| Formula | Symmetry | Theory | Volumetric mass density [g/cm³] | Energy relative to competing phases [meV atom⁻¹] | Cohesive energy per atom [eV per atom] |
|---|---|---|---|---|---|
| CuRhO2 | P63/mmc | DFT (r2SCAN) | 7.04 | -36 | 4.56 |